First-principles data

Formula  Space group  Method  Result
tetragonal VNiRu2  P4/mmm  r2SCAN meta-GGA  Ni–Ru nearest-neighbor distance 2.59 Å; V–Ru nearest-neighbor distance 2.59 Å
BaZn2P2  P-3m1  r2SCAN meta-GGA  Zn–P nearest-neighbor distance 2.48 Å; Ba–P nearest-neighbor distance 3.21 Å
Sc3ZrP4  Cmmm  r2SCAN meta-GGA  Sc–P nearest-neighbor distance 2.65 Å; Zr–P nearest-neighbor distance 2.65 Å
Sr2Cd(BO3)2  C2/m  r2SCAN meta-GGA  B–O nearest-neighbor distance 1.37 Å; Cd–O nearest-neighbor distance 2.25 Å; Sr–O nearest-neighbor distance 2.61 Å
V3SIBr6  Cm  r2SCAN+U+rVV10  V–S nearest-neighbor distance 2.34 Å; V–Br nearest-neighbor distance 2.52 Å; V–I nearest-neighbor distance 2.82 Å
orthorhombic C2H2Cl4  P2_12_12_1  r2SCAN+rVV10  C–H nearest-neighbor distance 1.09 Å; C–Cl nearest-neighbor distance 1.77 Å
orthorhombic HfS3  Cmcm  r2SCAN+rVV10  dNN(S–S) 2.08 Å; Hf–S nearest-neighbor distance 2.58 Å
monoclinic Sr2AgBiS4  P2/m  r2SCAN+rVV10  Bi–S nearest-neighbor distance 2.82 Å; Ag–S nearest-neighbor distance 2.87 Å; Sr–S nearest-neighbor distance 2.94 Å
rhombohedral YAlCO  R-3m  r2SCAN meta-GGA  Al–O nearest-neighbor distance 1.82 Å; Al–C nearest-neighbor distance 2.11 Å; Y–O nearest-neighbor distance 2.26 Å; Y–C nearest-neighbor distance 2.56 Å
Cs5AgO2Se  P4/mmm  r2SCAN+rVV10  Ag–O nearest-neighbor distance 2.00 Å; Cs–O nearest-neighbor distance 2.87 Å; Cs–Se nearest-neighbor distance 3.82 Å
Na2UPu2S6  C2/m  r2SCAN+rVV10  U–S nearest-neighbor distance 2.71 Å; Pu–S nearest-neighbor distance 2.78 Å; Na–S nearest-neighbor distance 2.91 Å
CsAgSnBr4  P21/m  r2SCAN+rVV10  Ag–Br nearest-neighbor distance 2.53 Å; Sn–Br nearest-neighbor distance 2.68 Å; Cs–Br nearest-neighbor distance 3.55 Å
orthorhombic RbNiPuS3  Cmcm  r2SCAN meta-GGA  Ni–S nearest-neighbor distance 2.26 Å; Pu–S nearest-neighbor distance 2.69 Å; Rb–S nearest-neighbor distance 3.39 Å
ZrTi2Ni4P4  Pm  r2SCAN meta-GGA  Ni–P nearest-neighbor distance 2.24 Å; Ti–P nearest-neighbor distance 2.41 Å; Zr–P nearest-neighbor distance 2.60 Å
rhombohedral PdAu2Bi4  R-3m  r2SCAN+rVV10  Pd–Au nearest-neighbor distance 2.76 Å; Au–Bi nearest-neighbor distance 2.87 Å; Pd–Bi nearest-neighbor distance 2.93 Å
tetragonal NbPt4Be3  P4/mmm  r2SCAN meta-GGA  Pt–Be nearest-neighbor distance 2.42 Å; dNN(Nb–Nb) 2.80 Å
monoclinic BaCuThS4  P2_1/m  r2SCAN meta-GGA  Cu–S nearest-neighbor distance 2.25 Å; Th–S nearest-neighbor distance 2.76 Å; Ba–S nearest-neighbor distance 3.13 Å
trigonal ordered In0.5Ga0.5Se0.5S0.5  P3m1  r2SCAN+rVV10  Ga–S nearest-neighbor distance 2.40 Å; In–Se nearest-neighbor distance 2.60 Å
monoclinic Ba3CuGa3  C2/m  r2SCAN meta-GGA  Cu–Ga nearest-neighbor distance 2.49 Å; dNN(Ga–Ga) 2.74 Å; Ba–Cu nearest-neighbor distance 3.37 Å; Ba–Ga nearest-neighbor distance 3.38 Å
triclinic K4MnMo3O12  P-1  r2SCAN+U  Mo–O nearest-neighbor distance 1.75 Å; Mn–O nearest-neighbor distance 2.06 Å; K–O nearest-neighbor distance 2.59 Å
Ag4HfF10  I4/m  r2SCAN meta-GGA  Hf–F nearest-neighbor distance 2.12 Å; Ag–F nearest-neighbor distance 2.29 Å
KScPuCl6  P-31c  r2SCAN+U  Sc–Cl nearest-neighbor distance 2.52 Å; Pu–Cl nearest-neighbor distance 2.84 Å; K–Cl nearest-neighbor distance 3.14 Å
orthorhombic Tb3Pt2Ga9  Immm  r2SCAN meta-GGA  dNN(Ga–Ga) 2.50 Å; Pt–Ga nearest-neighbor distance 2.53 Å; Tb–Ga nearest-neighbor distance 3.01 Å
orthorhombic Mn6CoIr  Cmmm  r2SCAN meta-GGA  Mn–Co nearest-neighbor distance 2.56 Å; dNN(Mn–Mn) 2.62 Å; Mn–Ir nearest-neighbor distance 2.63 Å